According to DFT-r2SCAN, the zinc titanium nitride ZnTi₅N₆ in C2/m has a r2SCAN full-QHA average linear CTE at room temperature of 9.3 ppm/K and an absolute ratio of negative- to positive-Grüneisen mode contributions to thermal expansion at room temperature, calculated with r²SCAN of 0.00 %.
According to r2SCAN+rVV10, SbSiTe₃ in R3̄ has a r2SCAN full-QHA average linear CTE at room temperature of 13.5 ppm/K and an absolute ratio of negative- to positive-Grüneisen mode contributions to thermal expansion at room temperature, calculated with r²SCAN of 0.00 %.
According to DFT-r2SCAN, the gallium sulfide Ga₂S₃ in R3̄c has a r2SCAN full-QHA average linear CTE at room temperature of 13.0 ppm/K and an absolute ratio of negative- to positive-Grüneisen mode contributions to thermal expansion at room temperature, calculated with r²SCAN of 0.00 %.
When Ir (Fm-3m) is measured, the linear thermal expansion coefficient is 6.6 10⁻⁶/K (polycrystal, 291 to 373 K). At the DFT-r2SCAN level, Ir shows a r2SCAN full-QHA average linear CTE at room temperature of 6.7 ppm/K and an absolute ratio of negative- to positive-Grüneisen mode contributions to thermal expansion at room temperature, calculated with r²SCAN of 0.00 %.
According to r2SCAN+rVV10, intermetallic Tm₁₃In₂ in C2/m has a r2SCAN full-QHA average linear CTE at room temperature of 9.8 ppm/K, an absolute ratio of negative- to positive-Grüneisen mode contributions to thermal expansion at room temperature, calculated with r²SCAN of 0.00 % and an Eα² at room temperature (Young's modulus E, mean linear CTE α from dispersion-corrected r2SCAN) of 6.6 J/(m³ K²).
According to r2SCAN+rVV10, intermetallic Li₃YBi₂ in P3̄m1 has a r2SCAN full-QHA average linear CTE at room temperature of 22.9 ppm/K, an absolute ratio of negative- to positive-Grüneisen mode contributions to thermal expansion at room temperature, calculated with r²SCAN of 0.00 % and an adiabatic temperature rise per unit pressure at room temperature from dispersion-corrected r2SCAN of 10.94 K/GPa.
At the r2SCAN+rVV10 level, Sb₃Te₂ in P3̄m1 shows a r2SCAN full-QHA average linear CTE at room temperature of 19.1 ppm/K and a fraction of the positive contribution to thermal expansion canceled by modes with negative Grüneisen parameters at room temperature (dispersion-corrected r2SCAN) of 0.00 %.
At the r2SCAN+rVV10 level, Al3Si in Pm-3m shows a r2SCAN full-QHA average linear CTE at room temperature of 26.8 ppm/K, an absolute ratio of negative- to positive-Grüneisen mode contributions to thermal expansion at room temperature, calculated with r²SCAN of 0.00 % and an Eα² at room temperature (Young's modulus E, mean linear CTE α from dispersion-corrected r2SCAN) of 32.1 J/(m³ K²).
According to r2SCAN+rVV10, the magnesium zinc sulfide Mg₂ZnS₃ in Cmc2₁ has a r2SCAN full-QHA average linear CTE at room temperature of 5.6 ppm/K, an absolute ratio of negative- to positive-Grüneisen mode contributions to thermal expansion at room temperature, calculated with r²SCAN of 28 % and an absolute difference between the r2SCAN+vdW mean linear thermal expansion coefficient at room temperature and 17 × 10⁻⁶/K of 11.56 ppm/K.
According to r2SCAN+rVV10, Bi₂Sb₂Te₃ in R3̄m has a r2SCAN full-QHA average linear CTE at room temperature of 18.3 ppm/K and a fraction of the positive contribution to thermal expansion canceled by modes with negative Grüneisen parameters at room temperature (dispersion-corrected r2SCAN) of 0.00 %.
According to r2SCAN+rVV10, the indium gallium sulfide InGaS₃ in Cmc2₁ has a r2SCAN full-QHA average linear CTE at room temperature of 11.0 ppm/K and an absolute ratio of negative- to positive-Grüneisen mode contributions to thermal expansion at room temperature, calculated with r²SCAN of 0.00 %.
According to DFT-r2SCAN, the barium lanthanum manganese oxide Ba₂LaMn₃O₇ in Pmmm has a r2SCAN full-QHA average linear CTE at room temperature of 13.5 ppm/K, an absolute ratio of negative- to positive-Grüneisen mode contributions to thermal expansion at room temperature, calculated with r²SCAN of 0.00 % and an Eα² at room temperature (Young's modulus E, mean linear CTE α from r2SCAN) of 28.2 J/(m³ K²).